Calculated properties

GeSi4C4Sn in I-4 (-0.75% uniaxial strain along [001]) was studied in PBEsol, where its cell volume per atom equals 13.0 Å^3/atom.

Within rVV10, Li$_2$Al$_2$S$_3$Se in C2, #5 is found to have a cell volume per atom of 20.8 Å^3/atom.

La$_4$Zn$_4$Ge$_2$InSn in Imm2, #44 was studied in HSE12s, where its cell volume per atom equals 25.2 Å^3/atom.

Within LDA, SnGe$_5$N$_8$ in F$\bar{4}$3m, #216 (ε$_{biax}$ = +1.6% in the (001) plane) is found to have a cell volume per atom of 10.3 Å^3/atom.

Ag$_2$CuVTe$_4$ in P$\bar{4}$2m, #111 was studied in PET-MAD-S 1.6 (machine-learned potential), where its cell volume per atom equals 30.7 Å^3/atom.

HfIrGe in P$\bar{6}$m2, #187 was studied in MACE-MPA-0 (machine-learned potential), where its cell volume per atom equals 16.7 Å^3/atom.

Within HSE06+D3(BJ), Bi$_3$SbSe$_2$Te$_4$ in Pm, #6 is found to have a cell volume per atom of 30.1 Å^3/atom.

Within r²SCAN+SOC, ScZrTe in P4/nmm, #129 is found to have a cell volume per atom of 22.8 Å^3/atom.

RaSrSTe in R3m, #160 was studied in PBEsol, where its cell volume per atom equals 35.3 Å^3/atom.

In$_3$Al$_2$AsN$_2$P$_2$ in Cm, #8 was studied in PET-OMAD-S (machine-learned potential), where its cell volume per atom equals 19.1 Å^3/atom.

NaAgYInI$_6$ in R3, #146 (ε$_{biax}$ = +2% in the (0001) plane) was studied in PBEsol, where its cell volume per atom equals 38.4 Å^3/atom.

Within r2SCAN, MgY$_2$In in Immm, #71 is found to have a cell volume per atom of 26.6 Å^3/atom.

AlRh$_6$Si$_4$ in P$\bar{6}$m2, #187 was studied in PBEsol, where its cell volume per atom equals 13.7 Å^3/atom.

MgCdTe$_2$ in P$\bar{4}$m2, #115 (external pressure of 0.5 GPa) was studied in r2SCAN, where its cell volume per atom equals 34.0 Å^3/atom.

Within mBEEF, HgIn$_2$TeSe$_3$ in Cm, #8 is found to have a cell volume per atom of 31.9 Å^3/atom.

Within PBEsol, Cu$_2$S$_3$ in Fdd2, #43 is found to have a cell volume per atom of 17.4 Å^3/atom.